First-principles data

Crystal; Symmetry; Method; Theoretical band gap [eV]
Mg4Te3S; Amm2; HSE06; 2.54